Computed values

compound, space group, theory, G_VRH [GPa], E_VRH [GPa], elastic constant C11 [GPa], elastic constant C12 [GPa], elastic constant C13 [GPa]
SrAgTeF, P4/nmm, DFT (PBEsol), 23.28, 60.99, 97.86, 33.06, 42.47